First-principles data

gaseous SF3Br⁻, doublet, anion of: bromotrifluorosulfur by ωB97X-D3(BJ) -> net atomic charge of sulfur in the Hirshfeld scheme 0.23 e, minimum Hirshfeld charge on a single F atom -0.29 e, highest Hirshfeld charge on any F atom -0.14 e, net atomic charge of bromine in the Hirshfeld scheme -0.52 e, S Hirshfeld spin population 0.48, Hirshfeld spin population on each F atom 0.04
gaseous SH(OMe)⁺, doublet, cation of: hydrido(methoxo)sulfur by ωB97X-D3(BJ) -> net atomic charge of sulfur in the Hirshfeld scheme 0.53 e, charge from Hirshfeld population analysis on the lone H bound to the central S 0.16 e, methoxy group Hirshfeld charge q(OMe) 0.32 e, S Hirshfeld spin population 0.64, Hirshfeld spin density on the terminal H of the central S atom 0.02, Hirshfeld spin population on the methoxy ligand 0.34
gaseous S(OMe)2⁻, doublet, anion of: dimethoxosulfur by ωB97X-D3(BJ) -> net atomic charge of sulfur in the Hirshfeld scheme -0.17 e, Hirshfeld charge on each methoxy ligand -0.42 e, S Hirshfeld spin population 0.64, net Hirshfeld spin per methoxy fragment 0.18
gaseous SOF2⁻, doublet, anion of: thionyl fluoride by ωB97X-D3(BJ) -> net atomic charge of sulfur in the Hirshfeld scheme 0.17 e, net atomic charge of oxygen in the Hirshfeld scheme -0.36 e, Hirshfeld partial charge on each fluorine atom -0.41 e, S Hirshfeld spin population 0.60, O Hirshfeld spin population 0.33, Hirshfeld spin population on each F atom 0.04